Task: estimate the DFT (PBEsol) result for Ge3Si8C (space group P3m1).
Answer: ΔHf 0.21 eV/atom

Q: What does optPBE-vdW give for AlNbO4 (space group P2_12_12)?
A: The ΔHf is -3.02 eV/atom.